Simulation summary

- CrAsSe(001) surface (space group P2₁3), film thickness 6.0 Å: DFT-r2SCAN surface formation energy 0.72 J m⁻²
- CoPtO₄ (space group I4₁md): PBEsol+U DOS within ~0.4 eV of EF 0.462 states/eV per atom, spin polarization near the Fermi level 16.49 %, maximum site-projected spin moment 1.760 μ_B
- CdZnIn4O8 (space group C2/m): GW (G0W0 from r2SCAN) calculated largest energy gap near the Fermi level 1.469 eV, calculated ε(lowest unoccupied) − ε(highest occupied) 1.469 eV
- IrAl6Si2 (space group P31m), Ru substituting for Ir, 1 in 6: DFT-r2SCAN unit-cell parameter a 6.662 Å, c lattice constant 3.724 Å, mean dopant-site bond length (CN = 9) 2.525 Å, relative change in mean atomic volume -0.311 %
- La₂NiO₄ (space group Cmce), Eu(La) center, 25% Eu doping: DFT-PBEsol DOS within ~0.4 eV of EF 0.821 states/eV per atom, spin polarization near the Fermi level 67.79 %, total spin magnetic moment of the cell 8.235 μ_B, maximum site-projected spin moment 6.409 μ_B
- CaY₂As₂ (space group P4/mbm): r2SCAN+D3(BJ) DOS within ~0.2 eV of EF 0.218 states/eV per atom
- Y2ScGa9 (space group P4/mmm): DFT-r2SCAN DOS within ~0.4 eV of EF 0.362 states/eV per atom
- LaPt₆Ga₄ (space group P6̄m2), Si(Ga) center (9-fold site), on 1 of 12 sublattice sites: MACE-MPA-0 (machine-learned potential) substitution energy -0.51 eV
- MoAl4 (space group Cm): DFT-r2SCAN heat of formation -0.26 eV per atom
- PbHf₃O₇ (space group P2₁/m): DFT-r2SCAN average bond length from Hf to its 6 closest atoms 2.090 Å
- In₄AlP₂Sb₃ (space group Cm): SevenNet-l3i5 (machine-learned potential) heat of formation -0.19 eV per atom
- beta-gallium(II) sulfide (space group P63/mmc), Re incorporated on the S sublattice, 1/16 substitution: MS-PBEl total spin magnetic moment of the cell 3 μ_B, maximum site-projected spin moment 2.590 μ_B
- TiNb₂Mo (space group Fm3̄m): optB88-vdW DOS within ~0.4 eV of EF 1.378 states/eV per atom
- Mg₂Cd₂S₃Te (space group P3m1): r2SCAN+D3(BJ) heat of formation -1.13 eV per atom
- ScIn4N5, (100) film, about 7 Å thick ({310} on the underlying cubic axes): DFT-HSE06 E_vac − E_CBM 4.07 eV
- tetragonal lead titanate (space group P4mm), Pt(Ti) center, on 1 of 6 sublattice sites: PBE0-1/3 calculated largest energy gap near the Fermi level 4.697 eV, calculated ε(lowest unoccupied) − ε(highest occupied) 4.697 eV